Computed values

According to DFT-r2SCAN, galena (PbS) ((111) plane strained biaxially by +3%, remaining dimensions unchanged) has a mean distance to the nearest neighbour of 3.047 Å, a shortest distance from S to its first shell of neighbours of 3.047 Å and a longest distance from S to its first shell of neighbours of 3.047 Å.
According to DFT-PBEsol, Al2GaN3 [Immm] (at the lattice parameters of Sc2GaN3) has a mean distance to the nearest neighbour of 2.165 Å and a mean distance from the Al site to its 6 nearest neighbours of 2.189 Å.